Simulation summary

dielectric-dependent range-separated hybrid r2SCAN predicts that In-site vacancy in a freestanding two-dimensional InSe monolayer (remark: the defect holds the carrier little better than the perfect sheet does; a lower state was found; such values missed their lab check) has a (+1/+2) charge transition level above the VBM of -0.14 eV, a (+1/+2) charge transition level below the CBM of 3.31 eV and a (+2/+1) transition level referenced to vacuum of -7.08 eV.
HSE predicts that chlorine substituting for selenium in a free-standing black-phosphorus-like puckered SnSe monolayer (remark: the defect holds the carrier little better than the perfect sheet does; the same atoms are lower as another defect; such values missed their lab check) has a (-2/-1) charge transition level above the VBM of 1.72 eV, a (-2/-1) charge transition level below the CBM of -0.12 eV and a (-1/-2) transition level referenced to vacuum of -3.05 eV.
r²SCAN gives the Ga_N defect in wurtzite GaN (#186) (spin-polarized, total moment 0 μB at charge state +4 and 1 μB at charge state +3) (remark: one charge is never the lowest (negative U); this method missed its lab check) a (+3/+4) charge transition level above the VBM of 0.40 eV and a (+3/+4) charge transition level below the CBM of 1.97 eV.
r2SCAN+rVV10 with HSE06 band edges gives the C_i defect in aluminum antimonide AlSb (#216) (remark: a lower state may be missing; spin-orbit coupling matters here, and is left out) a (0/+1) charge transition level above the VBM of 0.30 eV and a (0/+1) charge transition level below the CBM of 1.46 eV.
rev-vdW-DF2 predicts that the Cl adatom on freestanding monolayer buckled arsenene (remark: such values missed their lab check) has a (0/+1) charge transition level above the VBM of 0.24 eV, a (0/+1) charge transition level below the CBM of 1.33 eV, a (+1/0) transition level referenced to vacuum of -5.25 eV, a (-1/0) charge transition level above the VBM of 0.71 eV, a (-1/0) charge transition level below the CBM of 0.85 eV and a (0/-1) transition level referenced to vacuum of -4.78 eV.
r2SCAN+rVV10+SOC predicts that Cl_S in free-standing monolayer 2H-WS2 under 2% biaxial tensile strain (remark: depends on the cell's size; a carrier spreads over the cell; such values missed their lab check) has a (0/+1) charge transition level above the VBM of 0.96 eV, a (0/+1) charge transition level below the CBM of 0.47 eV and a (+1/0) transition level referenced to vacuum of -4.83 eV.
r2SCAN+rVV10+SOC gives oxygen occupying an interior nitrogen site in suspended monolayer MoSi2N4 (remark: a shallow level, mostly set by the cell's size; depends on the cell's size; such values missed their lab check) a (0/+1) charge transition level above the VBM of 1.48 eV, a (0/+1) charge transition level below the CBM of 0.42 eV and a (+1/0) transition level referenced to vacuum of -3.99 eV.
DD-r2SCAN predicts that Ir on Si's site in diamond cubic Si (Fd-3m) (in its lowest form at each charge) has a (0/+1) charge transition level above the VBM of 0.59 eV, a pressure derivative of the (+1/0) level position above the valence-band maximum of -2 meV/GPa and a pressure dependence of the (+1/0) level depth below EC, d(EC − ET)/dP of -15 meV/GPa. In experiments on Si (Fd-3m), the defect level below the conduction band is 0.62 eV (for Ir, donor, substitutional, DLTS).
dielectric-dependent range-separated hybrid r2SCAN gives WSe2 (2H, freestanding monolayer) with an in-plane pair of adjacent V_Se defects (remark: such values missed their lab check) a (-1/0) charge transition level above the VBM of 1.79 eV, a (-1/0) charge transition level below the CBM of 0.79 eV, a (0/-1) transition level referenced to vacuum of -3.98 eV, a (-2/-1) charge transition level above the VBM of 2.60 eV, a (-2/-1) charge transition level below the CBM of -0.02 eV and a (-1/-2) transition level referenced to vacuum of -3.17 eV.
dielectric-dependent range-separated hybrid r2SCAN gives B interstitial impurity inside a free-standing trigonal-prismatic (2H) MoTe2 monolayer (remark: such values missed their lab check) a (0/+1) charge transition level above the VBM of 0.83 eV, a (0/+1) charge transition level below the CBM of 1.07 eV, a (+1/0) transition level referenced to vacuum of -4.57 eV, a (-1/0) charge transition level above the VBM of 1.29 eV, a (-1/0) charge transition level below the CBM of 0.61 eV and a (0/-1) transition level referenced to vacuum of -4.10 eV.
r2SCAN with HSE06 band edges predicts that the C_i defect in LiNbO3-type LiTaO3 (remark: a lower state may be missing; the host's gap is unsure) has a (-2/-1) charge transition level above the VBM of 4.44 eV and a (-2/-1) charge transition level below the CBM of 1.00 eV.
DD-r2SCAN predicts that O on As's site in zinc-blende AlAs (F-43m) (in its lowest form at each charge) (remark: not checked against measurements) has a (-1/0) charge transition level above the VBM of 1.59 eV, a pressure derivative of the (0/-1) level position above the valence-band maximum of -18 meV/GPa and a pressure dependence of the (0/-1) level depth below EC, d(EC − ET)/dP of -1 meV/GPa.
r2SCAN+rVV10 gives a V atom occupying the Hf lattice site in an unsupported 1T-HfS2 monolayer (remark: one charge is never the lowest in HSE06 (negative U); such values missed their lab check) a (0/+1) charge transition level above the VBM of 0.02 eV, a (0/+1) charge transition level below the CBM of 1.61 eV and a (+1/0) transition level referenced to vacuum of -6.69 eV.
r²SCAN predicts that the Sc_C defect in C (#227) (lowest-energy configuration for each charge state) (remark: the spin is unsure) has a (0/+1) charge transition level above the VBM of 0.35 eV, a pressure derivative of the (+1/0) level position above the valence-band maximum of 2 meV/GPa and a pressure dependence of the (+1/0) level depth below EC, d(EC − ET)/dP of 4 meV/GPa.
r²SCAN gives N on O's site next to interstitial Li in monoclinic HfO2 (P21/c) (in its lowest form at each charge) (remark: the pair may not be bound; its two charges lie on unlike sites or axes; not checked against measurements) a (0/+2) charge transition level above the VBM of 0.63 eV, a pressure derivative of the (+2/0) level position above the valence-band maximum of -3 meV/GPa and a pressure dependence of the (+2/0) level depth below EC, d(EC − ET)/dP of 9 meV/GPa.
HSE predicts that 1T-ZrS2 (monolayer, free-standing), defect: H adatom (remark: a shallow level, mostly set by the cell's size; depends on the cell's size; such values missed their lab check) has a (0/+1) charge transition level above the VBM of 1.79 eV, a (0/+1) charge transition level below the CBM of 0.27 eV and a (+1/0) transition level referenced to vacuum of -5.32 eV.
HSE gives the Cu_Hf defect in hafnium zirconium oxide HfZrO4 (#2) (alloy with an ordered atomic arrangement) (remark: less sure for a partly filled d or f shell; the carriers may be the host's own; a charge may not be stable; the host's gap may be too narrow; this method missed its lab check) a (+1/+3) charge transition level above the VBM of 0.53 eV and a (+1/+3) charge transition level below the CBM of 4.92 eV.
r2SCAN+rVV10 with HSE06 band edges gives the Ge_P defect in In4AsP3 (#215) (alloy with an ordered atomic arrangement) (remark: not converged with the cell's size; this method missed its lab check) a (-1/0) charge transition level above the VBM of 0.21 eV and a (-1/0) charge transition level below the CBM of 0.93 eV.
r²SCAN predicts that an extra Cu atom in hydrogenated amorphous silicon carbonitride (SiCN:H) with 21% H (mean over cells' lowest sites) (remark: not checked against measurements; the glass is a bond-switching model; the guest binds to a flaw of the glass in some cells; an electronic state is unsure; inside a band) has a (+1/+2) charge transition level above the VBM of -0.50 eV.
r²SCAN predicts that N on O's site in amorphous In-Ga oxide (In:Ga = 1:1) (at an O site originally bonded to Ga at 1.89 Å, Ga at 1.92 Å, In at 2.16 Å, Ga at 2.20 Å) (remark: a learned potential made the glass; not checked against measurements, and a related check on crystals missed; one site in one model; includes a lasting rearrangement of the glass) has a (-1/+1) charge transition level above the VBM of 0.99 eV.
r2SCAN+rVV10 on r2SCAN geometries gives cobalt interstitial in amorphous Al2O3 (ground-state site in each structural model, averaged over models) (remark: not checked against measurements; a learned potential made the glass) a (+1/+2) charge transition level above the VBM of 2.52 eV and a (-1/+1) charge transition level above the VBM of 3.60 eV.
r²SCAN gives the Cr_Si defect in α-quartz SiO2 (M_tot = 3 μ_B at q = -1, M_tot = 4 μ_B at q = -2, metastable state at q = -2) (remark: one charge would lose its carrier to a band; this method missed its lab check) a (-2/-1) charge transition level above the VBM of 6.65 eV and a (-2/-1) charge transition level below the CBM of -0.04 eV.
r2SCAN+rVV10+SOC predicts that Ru on Mo's site in free-standing monolayer 2H-MoS2 (remark: such values missed their lab check) has a (-1/0) charge transition level above the VBM of 1.80 eV, a (-1/0) charge transition level below the CBM of -0.07 eV and a (0/-1) transition level referenced to vacuum of -4.33 eV.
HSE predicts that the Ir_Y defect in cubic Y2O3 (substitutional site 8a, coordination number 6 with O ligands, mean bond length at the site 2.28 Å) (remark: spin-orbit coupling matters here, and is left out; less sure for a partly filled d or f shell; the host's gap may be too narrow) has a (+2/+3) charge transition level above the VBM of 0.81 eV, a (+2/+3) charge transition level below the CBM of 4.84 eV, a (+1/+2) charge transition level above the VBM of 1.64 eV, a (+1/+2) charge transition level below the CBM of 4.02 eV, a (0/+1) charge transition level above the VBM of 2.58 eV and a (0/+1) charge transition level below the CBM of 3.08 eV.